At the HSE06-D3(BJ)//r²SCAN+rVV10 level, the reaction O-H* + MoF6 → O-MoF5* + HF at a full inhibitor layer of butylphosphonic acid (bound by BuPO3H2 + OH* → PC4H10O3* + H2O; 3.4 per nm²), less one molecule per cell, on amorphous SiO2 with 4.1 OH/nm² (1.45 nm² cell) (remark: not checked against measurements; one patch of a glass that a learned potential made; the separated products may be too high; the slab has a lower form) shows an overall reaction energy, separated reactants to separated products of -0.05 eV.
At the DD-RSH-CAM level, a substitutional zirconium impurity at the beryllium site in bromellite (BeO) (remark: a further charge may be stable) shows a maximum stable charge state of 2 e and a lowest stable charge state of -4 e.
According to CCSD(T)//ωB97X-D3(BJ), the homogeneous gas reaction in which WOF4 and BH3 swap ligands to yield WH(O)F3 and BH2F (remark: not checked against measurements; its basis overbinds saddles with such heavy atoms, so the barrier is probably too low) has an enthalpy change at 298 K from the separated reactants to the singlet activated complex of step 2 of 2 of -34.4 kJ/mol.
According to HSE06 ΔSCF on r²SCAN geometries, a substitutional oxygen impurity at the carbon site in 4H-SiC (P63mc, No. 186) (4H polytype, charge +2, on the C site with 4 Si at 1.88 to 1.90 Å, atom: C with 4 Si at 1.84 to 1.93 Å, 3.1 Å from the defect) (remark: such values missed their lab check) has a C 1s BE shift referenced to the same crystallographic site in the pristine host of 0.99 eV and a C 1s BE shift referenced to the mean over C sites in the pristine host of 1.02 eV.
At the LAK on r²SCAN geometries level, an O atom (bonded to 3 In and 1 Ga at 1.91 to 2.47 Å) in amorphous 4:1:1 indium-gallium-zinc oxide (defect-free, quenched sample 2) (remark: such values missed their lab check; a learned potential made the glass; the sign means little, as η is near 1) shows a NQCC C_Q for ¹⁷O of -2.43 MHz.
At the B2GP-PLYP-D3(BJ)//ωB97X-D3(BJ) level, the gas-phase DEA channel Zn(SiCl3)Cl + e⁻ → ZnCl + SiCl3⁻ (remark: not checked against measurements) shows a 0 K thermochemical threshold energy of 0.18 eV.
At the HSE06+D3(BJ)//r²SCAN+rVV10 level, a 6-atom Cu cluster on β-Si3N4(10-10) with 4.5 NH2 and 4.5 NH per nm² (unreacted with the surface) (remark: the same calculation in r2SCAN+rVV10 missed its lab check; may include a change of the surface itself) shows an energy of the heaped or upright form less the flat-lying form of -0.07 eV.
At the harmonic transition-state theory on RPBE//rev-vdW-DF2 level, MoO(OH)Br2* dissociation to MoOBr2* and OH* on the silicon-terminated hexagonal MoSi2(10-11) surface shows a 200 °C forward rate constant, log10(k/s⁻¹) of 9.7, a 300 °C forward rate constant, log10(k/s⁻¹) of 10.3, a 400 °C forward rate constant, log10(k/s⁻¹) of 10.7 and a common logarithm of the rate constant of the back reaction in s⁻¹ per site, at 300 °C and unit coverages of 3.2.
According to r²SCAN+rVV10, SiH3(NEt2) adsorbed on bare α-Al2O3(0001) (coverage 0.73 per nm², reacted: split into SiC4H12N (on Al and O) and H (on Al), 1 Si-H bond opened) (remark: not checked against measurements; other products may be lower) has a reactive adsorption energy E_ads vs. gas-phase adsorbate (more negative = stronger binding) of -2.62 eV.
According to r²SCAN+rVV10, the reaction Si-Si + NH3 → Si-NH2 + H-Si of one molecule with one Si-Si bond in amorphous Si40C44H60 (SiC:H, [H] = 42 at.%) (at one 2.39 Å bond picked for a low transition state, with the attacked Si bonded to 2 C and 2 Si, and the leaving Si to 1 H, 2 C and 1 Si at angles of 98°, 116° and 116° to the bond, before the molecule comes) (remark: the glass is a bond-switching model) has a net Bader charge of the silicon atom under attack of 1.65 e and a partial charge (Bader) on the leaving Si of 2.00 e.
At the DFT (r2SCAN) level, an In atom (bonded to 5 O; 3.38 Å from the defect) at interstitial H (charge +1; as a hydroxyl; nearest metals In at 2.5 Å, Zn at 2.5 Å, Zn at 2.7 Å, Zn at 2.7 Å and In at 2.7 Å) in non-crystalline InGaZnO4 formed by cooling at 270 kelvin per picosecond (remark: such values missed their lab check, which had only other elements; a learned potential made the glass) shows a ¹¹⁵In quadrupolar coupling constant C_Q of 371 MHz and an EFG asymmetry parameter η of 0.10.
According to HSE06 on r²SCAN geometries, an O atom (neighbours Ga at 1.94 Å (which has 4 O), Zn at 1.94 Å (4 O), Zn at 2.03 Å (4 O); 2.32 Å from the defect) at interstitial H (charge 0; as H on metal; nearest metals Zn at 1.8 Å, Zn at 1.8 Å, Ga at 2.5 Å, Zn at 2.9 Å and Zn at 3.0 Å) in amorphous In-Ga-Zn oxide (In:Ga:Zn = 1:1:2) (remark: a learned potential made the glass; the structure isn't a minimum in HSE06; this form is never the stable one in HSE06) has an isotropic hyperfine interaction constant of the ¹⁷O nucleus of -31.1 MHz, a smallest-magnitude principal value of the ¹⁷O hyperfine tensor of -1.9 MHz, a ¹⁷O HFC tensor principal value of intermediate magnitude of -2.3 MHz and a largest-magnitude ¹⁷O A-tensor principal component of -89.1 MHz.